First-principles data

Calculations on Mn substituting for Ir at the coincidence interface of IrAl(110) with Ta-terminated WC-type TaN(0001) (one solute atom per 1.14 nm², matched at 9:16 surface cells, rotated by 5.9°, TaN strained by -0.4% and -4.2%) with PBEsol (remark: the same calculation in r2SCAN missed its lab check; an idealized interface, with no sites tried inside the TaN; the conductor would break within itself first) yield a Rice-Wang change in the work of separation per solute atom (negative if embrittling) (solute on the TaN fracture surface) of 1.08 eV. Calculations on the (F_O + W_Hf) complex in hafnium zirconium oxide HfZrO4 in Pc, No. 7 (polar orthorhombic phase, Hf and Zr in alternate (001) planes, charge -1, spin 1, on the O site with 2 Hf and 1 Zr at a mean 2.11 Å, about C1 symmetry, nucleus: O with 2 Zr at 2.13 to 2.25 Å, 1 W at 2.15 Å and 1 Hf at 2.21 Å, 2.15 Å from the atom with the most spin) with HSE06 yield an isotropic ¹⁷O hyperfine coupling a of -2.83 MHz, an axial ¹⁷O hyperfine coupling b (A∥ = a + 2b) of 2.52 MHz, a quadrupole coupling eQVzz/h of ¹⁷O of 1.38 MHz, a field-gradient asymmetry η of 0.57, a net spin on the atom (in its Voronoi cell) of 0.085 electrons and a net s spin on the atom (in its PAW sphere) of 0.001 electrons. With r2SCAN, we obtain for the recoil ejection of S from the surface of reconstructed m-HfO2(001), clean until 0.9 O per nm² were replaced by S (outermost surface S, 3-fold coordinated to Hf, kicked straight out along the normal, lateral cell area 1.06 nm², 0 K) a mean length of its S-Hf bonds to the surface (before the kick) of 2.71 Å, a Bader charge of the kicked S (before the kick) of -1.22 e and a mean Bader charge of the Hf bonded to it (before the kick) of 2.52 e. With PBEsol ΔSCF on r2SCAN+rVV10 geometries, we obtain for a C atom (bonded to 2 F, and to 3 Mo of the surface) of intact adsorbed CF2 on clean Mo(110) surface (at a coverage of 0.89/nm²) (remark: its lab check passed, but had no case like this; at best metastable, as a reacted form is lower) a core-level C 1s binding energy (from the Fermi level, calibrated to one measured line) of 286.80 eV. Calculations on an O atom (bonded to 1 In, 1 Ga and 1 Zn; 3.51 Å from the defect) at interstitial H (charge +1; as a hydroxyl; nearest metals Ga at 2.4 Å, Ga at 2.6 Å, In at 2.7 Å, Ga at 2.8 Å and Ga at 3.0 Å) in amorphous In-Ga-Zn oxide (In:Ga:Zn = 2:3:1) with r2SCAN (remark: such values missed their lab check; a learned potential made the glass) yield a quadrupole coupling C_Q of ¹⁷O of 5.55 MHz and a field-gradient asymmetry η of 0.45. With DD-PBE0 on HSE06 geometries, we obtain for Cr_Al in α-Al2O3 in R-3c, No. 167 (charge -1, spin 2, about C1 symmetry, nucleus: Al with 6 O at 1.86 to 1.99 Å, 3.46 Å from the atom with the most spin) (remark: the isotropic part lacks core polarization) an isotropic ²⁷Al hyperfine coupling a of 2.51 MHz and an axial ²⁷Al hyperfine coupling b (A∥ = a + 2b) of 0.58 MHz. Calculations on an α-In2Se3-type monolayer of Al2SeTe2 (Se-Al-Te-Al-Te from the bottom) (relaxed from a polar start, fourfold metal below and sixfold above) with HSE06 on r2SCAN+rVV10 geometries (remark: not checked against measurements; another form is lower than the polar one) yield an out-of-plane 2D polarization (positive upward) of -12.50 pC/m and an electrostatic potential step (vacuum above minus below) of -1.411 V. With ωB97X-D3(BJ), we obtain for gaseous InCp3⁺ (doublet, cation of: tris(cyclopentadienyl)indium) a zero-point energy of 6.788 eV. Calculations on Ru substituting for Si at the coincidence interface of tetragonal MoSi2(110) with Ti-terminated TiN(111) (one solute atom per 0.71 nm², matched at 4:9 surface cells, rotated by 0.1°, TiN strained by 0.9% and 0.6%) with r2SCAN (remark: this method missed its lab check; an idealized interface, with no sites tried inside the TiN; may not be fully relaxed; the conductor would break within itself first) yield a Rice-Wang change in the work of separation per solute atom (negative if embrittling) (solute on the TiN fracture surface) of 0.45 eV and a change in the work of separation per area (solute on the TiN fracture surface) of 0.10 J/m². With r2SCAN+rVV10, we obtain for AlMe2(OiPr) adsorbed on bare In0.5Ga0.5As(110) (associative (non-dissociative) adsorption at 0.51 nm⁻²) (remark: the alloy is an ordered stand-in) a shortest bond from adsorbate Al to surface As of 2.58 Å, a shortest bond from adsorbate O to surface Ga of 2.02 Å, a largest change in Al-O bond length on adsorption of 0.152 Å, a largest change in C-O bond length on adsorption of 0.058 Å and a largest change in Al-C bond length on adsorption of 0.047 Å. Calculations on the gas-phase dissociative electron attachment e⁻ + SeCl(NEt2) → SeCl⁻ + NEt2 with B2GP-PLYP-D3(BJ)//ωB97X-D3(BJ) (remark: not checked against measurements) yield a thermochemical threshold energy at 0 K of -0.02 eV. With r2SCAN on r2SCAN+rVV10 geometries, we obtain for a Zn atom (in C2H5Zn; bonded to C, and to Si of the surface) of the adsorbed product of the step Si-H* + ZnEt2 → Si-ZnEt* + C2H6 on (100)-oriented Si0.5Ge0.5 in the 2×1 dimer reconstruction with one chemisorbed H at every dimer atom (at a coverage of 0.82/nm²) (remark: one random arrangement of the alloy; the product may have lower forms) a Bader charge of Zn (ground state) of 0.49 e, a Bader charge of Zn (with the core hole, counting its charge) of 0.80 e and an adsorbate's gain of Bader electrons with the core hole (which overstates the charge transfer) of 0.55. Calculations on the (Sn_In + Vac_P) complex in indium phosphide InP (charge +1, spin 1/2, about Cs symmetry, nucleus: In with 4 P at 2.55 to 2.57 Å, 7.22 Å from the atom with the most spin) with PBEsol on HSE06 geometries (remark: this charge is never the stable one; rough, as it's sensitive to the k-mesh; the isotropic part lacks core polarization) yield an isotropic ¹¹⁵In hyperfine coupling a of 65.9 MHz and an axial ¹¹⁵In hyperfine coupling b (A∥ = a + 2b) of 2.74 MHz. With HSE06 (relaxed in HSE06), we obtain for Cl_O in low-density a-InGaZnO4 (5.53 g/cm³) (O site, defect-free cell: d(O–Ga) = 1.86 Å, d(O–Zn) = 1.94 Å, d(O–In) = 2.32, 2.40 Å) (remark: a learned potential made the glass; not checked against measurements; one site in one model; includes a lasting rearrangement of the glass; a lower form of another sort isn't counted) a Fermi level, counted upwards from the conduction band minimum, at which the ion takes two electrons and parts into a neutral O vacancy and a distant ion (charge +1) of 0.06 eV. With r2SCAN+rVV10//rev-vdW-DF2, we obtain for CH3NC(CH3)NCH2* → CH3NC(CH3)NCH* + H* on Co/Si-terminated CoSi2(110) (remark: not checked against measurements) a reaction energy (each species adsorbed separately) of 0.47 eV. Calculations on H* on Pd(111) (9 H adatoms per cell (15.1 nm⁻²), the most weakly bound one in its preferred site while the rest remain adsorbed) with rev-vdW-DF2 yield a vibrational frequency of H in the fixed host (lowest of three modes) of 868 cm⁻¹, a vibrational frequency of H in the fixed host (middle of three modes) of 874 cm⁻¹ and a vibrational frequency of H in the fixed host (highest of three modes) of 1035 cm⁻¹. Calculations on hexagonal 2H-MoSe2 (P63/mmc) with Se sites 2.08% occupied by Br (6.7×10²⁰ dopants/cm³) (bulk layered compound, periodic impurities in the neutral charge state, lattice vectors from r2SCAN+rVV10 before doping, SOC off) with LAK on r2SCAN+rVV10 geometries (remark: not checked against measurements) yield an energy of the conduction valley at 0.25 of the way from K to H relative to the band edge (undoped host) of 0.172 eV, a change on doping in the energy of the conduction valley at 0.25 of the way from K to H relative to the band edge of 0.069 eV, a depth of the valence valley at K below the valence band edge (undoped host) of 0.315 eV and a change on doping in the depth of the valence valley at K below the valence band edge of -0.008 eV. With PW6B95-D3(BJ)//ωB97X-D3(BJ) (ωB97X-V for some structures), we obtain for the gas-phase ligand exchange W((CH3)3CN)2(N(CH3)2)2 + AlH3 → WH((CH3)3CN)2(N(CH3)2) + AlH2(N(CH3)2) (remark: not checked against measurements) a transition-state enthalpy at 298 K (relative to the separated reactants, singlet path, step 2 of 2) of -108.5 kJ/mol. With ωB97M-V//ωB97X-D3(BJ), we obtain for the gas-phase dissociation YCl2(OSiMe3)⁻ → YCl(OSiMe3) + Cl⁻ (remark: not checked against measurements) a dissociation energy at 0 K of 2.89 eV. With PBEsol, we obtain for an α-In2Se3-type monolayer of AlInTe3 (Te-Al-Te-In-Te from the bottom) (the polar form is the one with its fourfold metal below, in a form with sixfold metals and the middle anion centred (AbCaB), on its own relaxed lattice) (remark: not checked against measurements; the gap closes away from the polar form, so it's sensitive to the k-mesh) an energy relative to the polar form of 14.82 meV per 5-atom cell. Calculations on gaseous AsCl (name: arsenic monochloride) with binary-encounter-Bethe (BEB) theory on G0W0 levels//ωB97X-D3(BJ) (remark: not checked against measurements) yield an electron-impact ionization rate coefficient (Maxwellian electrons, kT = 2 eV) of 3.4e-16 m³/s, an electron-impact ionization rate coefficient (Maxwellian electrons, kT = 3 eV) of 2.4e-15 m³/s, an electron-impact ionization rate coefficient (Maxwellian electrons, kT = 5 eV) of 1.4e-14 m³/s and an electron-impact ionization rate coefficient (Maxwellian electrons, kT = 10 eV) of 6.4e-14 m³/s. With CCSD(T)//ωB97X-D3(BJ), we obtain for the gas-phase dissociative ionization e⁻ + MoCl3(NCMe) → MoCl3 + MeCN⁺ + 2 e⁻ (NCMe: acetonitrile) (remark: not checked against measurements) a thermochemical threshold energy at 0 K of 12.89 eV. With LAK on r2SCAN geometries, we obtain for an O atom (bonded to 2 Ga and 1 Zn; 2.60 Å from the defect) at interstitial H (charge +1; as a hydroxyl; nearest metals Ga at 2.4 Å, Ga at 2.5 Å, Ga at 2.9 Å, Ga at 3.1 Å and Zn at 3.3 Å) in amorphous Ga-Zn oxide (Ga:Zn = 5:1) (remark: such values missed their lab check; a learned potential made the glass) a quadrupole coupling C_Q of ¹⁷O of 4.40 MHz. With r2SCAN on r2SCAN+rVV10 geometries, we obtain for a C atom (bonded to 3 H and N; one of 4 alike) of intact adsorbed W(NtBu)2(NMe2)2 on bare β-Si3N4 (0001) surface (at a coverage of 0.67/nm²) (remark: the surface is metastable, as it has a lower form; partly dissociated, with a bond stretched by over 18%) a Bader charge of C (ground state) of 0.32 e, a Bader charge of C (with the core hole, counting its charge) of -0.78 e, an adsorbate's gain of Bader electrons with the core hole (which overstates the charge transfer) of 0.16 and a range of the initial-state C 1s shifts over the like atoms (highest less lowest) of 0.60 eV.